Calculated properties

PBEsol run on NbS2, 2D slab finished: workfunction = 5.36 eV
PBEsol run on FeCrO4, 2D slab, uniaxial strain ε_yy = -1.5%, y in-plane and ⊥ shortest lattice vector finished: workfunction = 7.04 eV
LDA run on NbSnS4, sheet, -0.75% uniaxial strain in its plane, at right angles to a shortest lattice vector finished: workfunction = 5.84 eV
PBE+SOC run on MoReS2Se2, sheet, +1.5% biaxial strain in its plane (remark: doubtful) finished: workfunction = 4.70 eV
PBE run on Zr2SSe2Te, sheet, +1% biaxial strain in its plane finished: workfunction = 5.05 eV
PBEsol run on HfTaSe4, 2D slab finished: workfunction = 4.86 eV
LDA run on TaMoSe2S2, sheet (remark: doubtful) finished: workfunction = 5.87 eV
rev-vdW-DF2 run on GeSc2Te4, 2D slab, biaxial strain ε_∥ = +2.4% (remark: doubtful) finished: workfunction = 5.04 eV
rSCAN run on ZrTe2, 2D slab, biaxial strain ε_∥ = +0.75% finished: workfunction = 5.00 eV
r2SCAN+SOC run on TiSTe, 2D slab (remark: doubtful) finished: workfunction = 5.05 eV
PBE run on TiPtSTe3, 2D slab, biaxial strain ε_∥ = +0.75% (remark: doubtful) finished: workfunction = 4.43 eV
PBE run on Sn4Se3S3Te2, 2D slab (remark: doubtful) finished: workfunction = 5.38 eV